When V_Al in θ-Al2O3 (C2/m) (charge 0, spin 3/2, on the Al site with 4 O at a mean 1.77 Å, about C2 symmetry, nucleus: Al with 6 O at 1.86 to 2.03 Å, 4.35 Å from the atom with the most spin, mean of 2 alike) is calculated with r2SCAN on HSE06 geometries (remark: the ground state is unsure), the e²qQ/h of ²⁷Al is -4.84 MHz and the ∫(ρ↑ − ρ↓) dV over the atom's Voronoi cell is -0.003 electrons. We ran HSE06 on r2SCAN geometries on an In atom (bonded to 5 O; to 6 O without the defect; 2.43 Å from the defect) at an O vacancy (charge +2; the missing O was bonded to 3 In and 1 Ga; nearest metals Ga at 2.1 Å, In at 2.4 Å, In at 2.4 Å, In at 2.6 Å and In at 3.1 Å) in amorphous InGaZnO4 of low density (5.53 g/cm³) (remark: such values missed their lab check, which had only other elements; a learned potential made the glass) and found that its ¹¹⁵In NMR quadrupolar coupling parameter C_Q is 234 MHz. When CH3NHCH2CH* → CH3NCH2CH* + H* on Ni/Si-terminated NiSi(111) is calculated with harmonic transition-state theory on RPBE//rev-vdW-DF2 (remark: the surface itself rearranges; the barrier may be far too high, as the path may not begin at the reactant's lowest pose), the decadic logarithm of the forward rate coefficient in s⁻¹ at 200 °C is 4.2, the decadic logarithm of the forward rate coefficient in s⁻¹ at 300 °C is 5.7, the decadic logarithm of the forward rate coefficient in s⁻¹ at 400 °C is 6.9 and the 300 °C reverse rate constant per site at unit coverages, log10(k/s⁻¹) is -0.4. When an unsupported (011) nanosheet comprising 8 cationic layers of orthorhombic Pca21-HfO2 (37 Å² surface cell with 1 N on the positive face and 1 F on the negative, each in place of one O, polar along [001]) is calculated with r2SCAN+rVV10 (remark: not checked against measurements; rough, as the bare film leaves this phase), the energy change from the bare film (per pair of charges put on the faces, taking up HF and NH3 and giving off H2O, negative if favorable) is 1.560 eV. We ran HSE06 hybrid DFT on Ru_i in h-BN (remark: a lower state may be missing; this method missed its lab check on levels) and found that its zero-phonon line for hole capture in charge state 0 is 2.80 eV, its reorganisation energy λ for hole capture by a centre of charge 0 is 0.74 eV, its mean energy of the phonons coupled to hole capture by a centre of charge 0 is 92 meV, its lower bound to the Huang-Rhys S factor for hole capture at a centre in charge state 0 is 8.0, its classical nonradiative hole-trapping barrier (defect charge 0 before capture) is 1.43 eV and its luminescence band maximum for radiative capture of a hole by the defect with charge 0 is 2.06 eV. When the reaction NH2* + nPrCOOH → C4H7O2* + NH3 (nPrCOOH = butanoic acid) on amorphous Si3N4 with 4.3×10¹⁴ cm⁻² NH2 and 4.3×10¹⁴ cm⁻² NH (A = 1.16 nm² per cell) is calculated with optB88-vdW//r2SCAN+rVV10 (remark: not checked against measurements; its edge-sharing tetrahedra may be unusually reactive; one patch of a glass that a learned potential made; the slab has a lower form), the energy change of reaction from isolated reactants to adsorbed products is -1.06 eV, the overall reaction energy, separated reactants to separated products is -0.84 eV and the ΔE_des (gaseous product) is 0.22 eV. We ran r2SCAN+rVV10 on a surface Zr atom (bonded to 6 O, and to F of the adsorbate; 1.4 Å below the adsorbate-free surface's top heavy atom; one of 2 alike) beside reacted F2 (split into 2 × F (on Zr)) on hydroxylated (-111) face of monoclinic-phase ZrO2 bearing 4.5 bridging OH groups per square nanometer (surface concentration Γ = 0.75 nm⁻²) (remark: other products may be lower) and found that its distance from Zr to its nearest bonded O neighbour is 2.07 Å, its Zr-O bond length (max) is 2.34 Å and its d(Zr–F_ads) is 2.05 Å. We ran PBE0-D3(BJ)//ωB97X-D3(BJ) on dissociative ionization of gas-phase PdO2 by electron impact to give PdO⁺ + O + 2e⁻ (remark: not checked against measurements; a ground state's spin is unsure) and found that its thermodynamic threshold energy at 0 K is 11.47 eV. We ran ωB97X-D3(BJ) on gaseous BF2(OH2)⁻ (singlet, in loosely held pieces, anion of: aquadifluoroboron) and found that its zero-point vibrational energy (ZPVE) is 0.794 eV, its lowest vibrational frequency in the harmonic approximation is 54 cm-1 and its highest ν_harm is 3882 cm-1. When Hf_Si in 3C-SiC (F-43m) (neutral charge state) is calculated with HSE06 hybrid DFT (remark: from a small supercell, whose images affect the defect strongly), the on-site IFC of Hf (isotropic) is 29.2 eV/Å². When the reaction Si-H + H2O → Si-OH + H2 of one molecule with one Si-H bond in silicon-rich hydrogenated amorphous silicon nitride (SiN:H) with 13% H (modelled as Si52N56H16) (at one 1.49 Å bond picked as typical, with the attacked Si bonded to 1 H, 1 N and 2 Si, and the leaving H to 1 Si) is calculated with rev-vdW-DF2 on r2SCAN+rVV10 geometries (remark: the same calculation in r2SCAN+rVV10 missed its lab check on reaction energies; the glass is a bond-switching model), the final-state energy relative to the free reactant molecule and pristine glass (by-product in the gas phase, negative if exoergic) is -0.93 eV. When EtCOOH adsorbed on Si(100)-(2×1), with one OH and one H on each dimer, and every OH on the same side of the row (coverage 0.85 per nm², reacted: 1 of its O on 1 Si, 1 of its C on 1 Si, inserted into a surface bond, and in the surface 1 Si-Si bond opened) is calculated with r2SCAN+rVV10 (remark: not checked against measurements; other products may be lower), the reactive adsorption energy E_ads vs. gas-phase adsorbate (more negative = stronger binding) is -0.95 eV.